Computed values

HSE06 ΔSCF on r2SCAN geometries run on wurtzite BeO (P6₃mc), oxygen–beryllium divacancy (V(O)–V(Be)), charge 0, atom: Be with 3 O at 1.54 to 1.56 Å, 2.0 Å from the defect (remark: such values missed their lab check, which had only other elements) finished: Be 1s core-level binding energy shift from the defect-free crystal = 0.94 eV